NO precursor or reactant on an unpassivated cubic TaN (100) surface, distorted, coverage 0.65 per nm², intact
functional: rev-vdW-DF2
remark: the thin slab distorts; the surface is metastable, as it has a lower form; a bond of the surface opens
shortest adsorbate–surface N–Ta distance: 1.84 angstrom